Ziman's formula (on r2SCAN's electron-phonon coupling, with PBEsol's spin-orbit correction) run on Y3BiSb2 (space group Immm), spin-orbit: if heavy finished: relative increase in electron-phonon resistivity with temperature at 300 K in r²SCAN (spin-orbit correction included, if any) = 0.356 % per K